Simulation summary

HSEsol predicts that tetragonal Sc-Rh-Pb-Al compound Sc2Rh4PbAl in P4/mmm, tetragonal has a density of states within about 0.2 eV of the Fermi energy of 0.242 states/eV per atom, a G_VRH of 91.02 GPa, a Hill-averaged Young's modulus of 234.2 GPa, an elastic tensor component C11 of 292.5 GPa, an elastic tensor component C12 of 120.7 GPa and an elastic tensor component C13 of 139.3 GPa. SevenNet-0 (machine-learned potential) predicts that monoclinic tungsten aluminum indium sulfide W2AlInS8 in Cm, monoclinic has a volume of 21 A^3/atom.